Calculations on Nd₂Mn₃Sb₄S₁₂ in P1̄ with r2SCAN yield a bulk modulus K of 42 GPa.
With r2SCAN, we obtain for SrCa₂PN in P4/mmm a bulk modulus K of 63 GPa.
Calculations on Sm-type Ho with r2SCAN yield a bulk modulus K of 43 GPa. In the lab, Ho (hcp, P63/mmc) shows a bulk modulus of 40.2 GPa (300 K).
With r2SCAN+rVV10, we obtain for UH12C8O6 in P-1 a bulk modulus K of 34 GPa.
Calculations on CaMnGa₄ in Pmma with r2SCAN yield a bulk modulus K of 57 GPa.
With r2SCAN+rVV10, we obtain for Ba₂CaAl₂P₄ in C2/m a bulk modulus K of 52 GPa.
With r2SCAN+U, we obtain for MnSeO₄ in Cmcm a bulk modulus K of 62 GPa.
Calculations on HgBeSe2 in P-4m2 with r2SCAN yield a bulk modulus K of 63 GPa.